Formula  Symmetry  Theory  Onset of strong absorption (10 per μm) [eV]  Reflectance at 589 nm [%]  Refractive index at 589 nm  Extinction coefficient at 589 nm  Refractive index at 193 nm  Extinction coefficient at 193 nm
BiSbSi₂O₇  C2  B3PW91  5.194  10.48  1.957  0.000  2.504  0.766